compound	system	theory	remark	Bader charge of the reacting Hf atom at the transition state [e]	Bader charge of the reacting O atom at the transition state [e]	Bader charge of the reacting Si atom at the transition state [e]	Bader charge of the reacting N atom at the transition state [e]
amorphous HfO2 with 6.7 OH per nm²	reaction SiMe2(nOct)(NMe2) → SiMe2(nOct)* + NMe2* (SiMe2(nOct)(NMe2) = (dimethylamino)dimethyl(octyl)silane), 2.39 nm² cell	r2SCAN+rVV10	one patch of a glass that a learned potential made	2.69	-1.48	2.95	-1.24